DFT results

We ran ωB97M-V/SMD//B3LYP-D4 with 12 explicit outer waters on aqueous [Sb(HPO4)(OH)2(H2O)]⁻ (seesaw, singlet, ligand bound by 1 phosphoryl O, protonated at phosphoryl O; ligand, in any protonation state: phosphate) and found that its total outer-water charge (IAO) is -0.39 e.